Simulation summary

We ran DFT (r2SCAN) on Pd5SbTe [P4/mmm] and found that its width of hyperbolic range is 0.00 eV and its mean interband ε2 from 800 to 2500 nm is 25. We ran DFT (r2SCAN) on La2RhAgGa [P21/m] and found that its width of hyperbolic range is 0.00 eV and its mean interband ε2 from 800 to 2500 nm is 41. We ran DFT (r2SCAN) on BaCa$_{2}$Cu [Cmcm] and found that its width of hyperbolic range is 0.00 eV and its mean interband ε2 from 800 to 2500 nm is 33. When BaNi$_{12}$B$_{6}$ [R$\bar{3}$m] is calculated with DFT (r2SCAN), the width of hyperbolic range is 0.00 eV and the mean interband ε2 from 800 to 2500 nm is 42. When TlAgSbBr$_{6}$ [P$\bar{3}$1c] is calculated with r²SCAN+rVV10, the width of hyperbolic range is 0.00 eV and the mean interband ε2 from 800 to 2500 nm is 4.4. We ran DFT (r2SCAN) on MnCo3 [I4/mmm] and found that its width of hyperbolic range is 0.00 eV and its mean interband ε2 from 800 to 2500 nm is 42. We ran DFT (r2SCAN) on Sr2AgAu3Ge4 [P-4m2] and found that its width of hyperbolic range is 0.00 eV and its mean interband ε2 from 800 to 2500 nm is 32. We ran DFT (r2SCAN) on InGa$_{3}$Sn$_{2}$ [Cmcm] and found that its width of hyperbolic range is 0.00 eV and its mean interband ε2 from 800 to 2500 nm is 61. We ran DFT (r2SCAN) on Zn$_{3}$GaAl [C2/m] and found that its width of hyperbolic range is 0.00 eV and its mean interband ε2 from 800 to 2500 nm is 97. We ran DFT (r2SCAN) on Sc$_{4}$Mg$_{3}$Zr [P4/mmm] and found that its width of hyperbolic range is 0.00 eV and its mean interband ε2 from 800 to 2500 nm is 37. We ran DFT (r2SCAN) on Sr$_{2}$PdGa$_{10}$ [I4/mmm] and found that its width of hyperbolic range is 0.00 eV and its mean interband ε2 from 800 to 2500 nm is 36. When YbRhIn [Pnma] is calculated with DFT (r2SCAN), the width of hyperbolic range is 0.00 eV and the mean interband ε2 from 800 to 2500 nm is 46. We ran DFT (r2SCAN) on Y$_{2}$RhAgGa$_{4}$ [Amm2] and found that its width of hyperbolic range is 0.00 eV and its mean interband ε2 from 800 to 2500 nm is 30. When Li$_{2}$Mg$_{2}$RuPdSn$_{2}$ [P$\bar{4}$m2] is calculated with DFT (r2SCAN), the width of hyperbolic range is 0.00 eV and the mean interband ε2 from 800 to 2500 nm is 29. We ran DFT (r2SCAN) on Co2Al [Cmmm] and found that its width of hyperbolic range is 0.00 eV and its mean interband ε2 from 800 to 2500 nm is 25. When Sr$_{2}$Pd$_{4}$AuSn$_{3}$ [P$\bar{4}$m2] is calculated with DFT (r2SCAN), the width of hyperbolic range is 0.00 eV and the mean interband ε2 from 800 to 2500 nm is 33. We ran DFT (r2SCAN) on Y$_{4}$Mg$_{3}$Bi [R$\bar{3}$m] and found that its width of hyperbolic range is 0.00 eV and its mean interband ε2 from 800 to 2500 nm is 31. When Ca$_{2}$Ag$_{4}$Ga$_{5}$ [Immm] is calculated with DFT (r2SCAN), the width of hyperbolic range is 0.00 eV and the mean interband ε2 from 800 to 2500 nm is 48. When BaPd$_{2}$Ge$_{2}$ [P4/nmm] is calculated with DFT (r2SCAN), the width of hyperbolic range is 0.00 eV and the mean interband ε2 from 800 to 2500 nm is 36. When YSi$_{3}$ [Cmcm] is calculated with DFT (r2SCAN), the width of hyperbolic range is 0.00 eV and the mean interband ε2 from 800 to 2500 nm is 32. We ran DFT (r2SCAN) on Ca$_{2}$Pd$_{3}$GaSi$_{4}$ [P$\bar{4}$m2] and found that its width of hyperbolic range is 0.00 eV and its mean interband ε2 from 800 to 2500 nm is 33. When Ni$_{6}$Zn$_{5}$Si [Immm] is calculated with DFT (r2SCAN), the width of hyperbolic range is 0.00 eV and the mean interband ε2 from 800 to 2500 nm is 29. We ran DFT (r2SCAN) on Hf$_{3}$Pd$_{2}$Cu [P4/mmm] and found that its width of hyperbolic range is 0.00 eV and its mean interband ε2 from 800 to 2500 nm is 49. When La$_{4}$IrPTe$_{2}$ [P2/m] is calculated with r²SCAN+rVV10, the width of hyperbolic range is 0.10 eV and the mean interband ε2 from 800 to 2500 nm is 5.9.